First-principles data

| Crystal | Method | Remark | Result |
|---|---|---|---|
| a-Zr₀.₈Ca₀.₂O₁.₈ on gallium nitride | r2SCAN with hybrid band edges | a learned potential made the glass; this method failed a lab check: barrier for electrons | electron barrier 1.53 eV |
| rhodium monotelluride (101̄0) (P6₃/mmc) on AlGaN₂(100) (Pmc2₁) [wurtzite (11-20)], fit 2 | r2SCAN+rVV10 | this method failed a lab check: work of separation | work of separation 0.829 J/m² |
| molybdenum diselenide/tungsten sulfoselenide bilayer | r2SCAN+rVV10 with HSE06 band edges | - | electron barrier from the lower sheet into the upper 0.154 eV |
| Co₂MnSi(111) (Fm3̄m) on Co₂MnAl(111) (Fm3̄m), fit 2 | r2SCAN+rVV10 | - | shortest distance across 2.38 Å; contact potential -0.210 eV |